At the G0W0@ωB97X-D3(BJ)//ωB97X-D3(BJ) level, gaseous GeEt3 (name: triethylgermanium) (remark: not checked against measurements) shows an electron binding energy of occupied level 7, numbered downward from the highest with degenerate levels taken together of 13.0 eV, an electron binding energy of occupied level 8, numbered downward from the highest with degenerate levels taken together of 13.6 eV, an electron binding energy of occupied level 9, numbered downward from the highest with degenerate levels taken together of 14.4 eV, an electron binding energy of occupied level 10, numbered downward from the highest with degenerate levels taken together of 14.9 eV, an electron binding energy of occupied level 11, numbered downward from the highest with degenerate levels taken together of 15.4 eV and an electron binding energy of occupied level 12, numbered downward from the highest with degenerate levels taken together of 15.7 eV. According to r2SCAN, an In atom (bonded to 4 O; to 5 O without the defect; 2.64 Å from the defect) at an O vacancy (charge +2; the missing O was bonded to 2 In and 2 Zn; nearest metals Zn at 2.2 Å, In at 2.5 Å, Zn at 2.6 Å, In at 2.6 Å and Zn at 3.3 Å) in amorphous indium-zinc oxide (1:2 In:Zn) (remark: such values missed their lab check, which had only other elements; a learned potential made the glass) has a nuclear quadrupole interaction constant C_Q(¹¹⁵In) of 164 MHz and an EFG asymmetry parameter η of 0.66. According to PBEsol, diffusion of the Co_Ta-Vac_Ta complex in Ta (tantalum metal) (Im3̄m) (path: the lowest for long-range travel) has a migration barrier of 1.63 eV. At the harmonic transition-state theory on r2SCAN+rVV10//rev-vdW-DF2 level, the reaction TiCl4* → TiCl3* + Cl* on Al-terminated γ-TiAl(110) precovered with 3.7 CH3CH(CH2)CH3 per nm² (in-plane cell area 1.37 nm²) (remark: the same calculation in rev-vdW-DF2 missed its lab check on clean surfaces' barriers; the layer rearranges into a higher form than its reference, and a lower one may exist; the barrier may be too high, as the path starts above the reactants' lowest state; the surface itself rearranges; may include a further rebuilding of the surface; the slab's lower magnetic state isn't used; may be too fast, as any rise to the separated fragments isn't counted) shows a base-10 logarithm of the forward reaction rate constant in s⁻¹ at 200 °C of 7.9, a base-10 logarithm of the forward reaction rate constant in s⁻¹ at 300 °C of 8.9 and a base-10 logarithm of the forward reaction rate constant in s⁻¹ at 400 °C of 9.6. At the r2SCAN+rVV10//rev-vdW-DF2 level, atomic I adsorbed on Co/Si-terminated CoSi(100) precovered with 3.2 Me-amd per nm² (1.56 nm² cell, Me-amd: N,N'-dimethylacetamidinate) (remark: the same calculation in rev-vdW-DF2 missed its lab check on clean surfaces; the layer has a lower arrangement that the search missed; the slab's lower magnetic state isn't used; the clean surface's cell may differ in width) shows a change in adsorption energy relative to the clean surface (positive = weaker binding) of 0.04 eV. According to r2SCAN, Vac_O-Ga_Al in theta-aluminum oxide (C2/m) (ground-state structure at each charge state q) (remark: its two charges lie on unlike sites or axes; one charge would lose its carrier to a band; not checked against measurements) has a (2-/-) double acceptor level above the valence band of 5.62 eV, a pressure dependence of the (-1/-2) level above EV, d(ET − EV)/dP of 43 meV/GPa and a linear pressure coefficient of E_CBM − ε(-1/-2) of 2 meV/GPa. At the optB86b-vdW on r2SCAN geometries level, V on Al's site in NbAl3 (I4/mmm) (the lowest of the inequivalent sites) (remark: not checked against measurements) shows a solution energy of V relative to bulk V and bulk Al of 1.36 eV. At the ωB97M-V//r2SCAN+rVV10 level, the reaction Al(tfac)* + 2 F* → Al vacancy + AlF2(tfac)(g) (tfac = trifluoroacetylacetonate) at a top Al atom (originally bonded to 5 F) on α-AlF3(01-12) at its fivefold site (1.92 nm² cell) (remark: not checked against measurements) shows an energy required for desorption of the etch product of 5.89 eV. At the HSE06-D3(BJ) on r2SCAN+rVV10 geometries level, one NH₃ molecule on free-standing monolayer h-BN with a pyrene-shaped 16-atom pore (four fused rings) whose 10 edge atoms are each terminated by one H (the relaxed defect's two sides differ, and one is called the upper, in its physisorption well on the upper side on the way in) shows a computed E_gap(Γ) for a sheet supercell of 122 atoms of 5.64 eV. At the HSE06 on r2SCAN geometries level, a Ga atom (bonded to 4 O; to 5 O without the defect; 2.86 Å from the defect) at an O vacancy with one H 3.9 Å away (charge -1; as H on metal; the missing O was bonded to 2 Ga and 2 Zn; the metals nearest to the vacant site are Ga at 1.4 Å, Ga at 1.7 Å, Ga at 2.1 Å, Ga at 3.0 Å and Ga at 3.6 Å) in amorphous gallium-zinc oxide (5:1 Ga:Zn) (remark: such values missed their lab check; a learned potential made the glass; metals trap two of the electrons) shows a ⁷¹Ga quadrupole coupling constant (C_Q) of 21.5 MHz. According to HSE06 on r2SCAN geometries, an O atom (bonded to 5 Zn; to 4 Zn without the defect; 3.28 Å from the defect) at interstitial H (charge -1; as a hydroxyl; nearest metals Zn at 2.4 Å, Zn at 2.4 Å, Zn at 2.7 Å, Zn at 2.7 Å and Zn at 3.0 Å) in amorphous indium-zinc oxide (1:5 In:Zn) (remark: such values missed their lab check; a learned potential made the glass; it may ionize in a larger cell; metals trap two of the electrons, and in HSE06 such forms are almost never as stable as charge +1; includes a lasting rearrangement of the glass) has a ¹⁷O QCC (C_Q) of -2.07 MHz. At the LDA on r2SCAN+rVV10 geometries level, an M-phase (P21/c) ZrO₂ (1̄11) film with 6 layers of metal ions and vacuum on both sides (2 Zr of the outermost cation layer replaced by Lu, with 1 O vacancy, per 44 Å² cell, no adsorbates) (remark: not checked against measurements) shows an E_sol, Lu from bixbyite Lu₂O₃, monoclinic ZrO₂ given off of -0.086 eV per Lu and a change in vacuum-level offset upon doping (face nearer the dopants minus far face) of -0.76 eV.